Calculated properties

Task: estimate the r²SCAN+D3(BJ) result for a 2D form of Ga6Te4SeS (Cm, monoclinic) (1 layer).
Answer: ΔEf -0.44 eV per atom

Task: estimate the DFT-r2SCAN result for BaIn6Ga2 (P4/mmm, tetragonal).
Answer: ΔEf -0.21 eV per atom

Q: What does SevenNet-l3i5+D3(BJ) (machine-learned potential) give for Li2HOCl (P4mm)?
A: The ΔEf is -1.75 eV per atom.

Experimentally, CaO2 (tetragonal, I4/mmm) has a formation enthalpy of -156.4 kcal/mol, or -2.261 eV/atom (298 K).
Q: What does WC give for CaO2 (C2/c, monoclinic)?
A: The ΔEf is -2.20 eV per atom.

Q: What does DFT (LDA) give for ZnCu3S4 (P-43m, cubic)?
A: The ΔEf is -0.36 eV per atom.

Task: estimate the DFT-PBEsol result for YLuBi2O8 (C2).
Answer: ΔEf -2.07 eV per atom

Q: What does DFT-PBEsol give for Fe7InN2 (Fm-3m)?
A: The ΔEf is -0.10 eV per atom.

Task: estimate the r²SCAN+D4 result for a 2D form of ordered AgBr0.5Cl1.5 (Pm, monoclinic) (1 layer).
Answer: ΔEf -0.46 eV per atom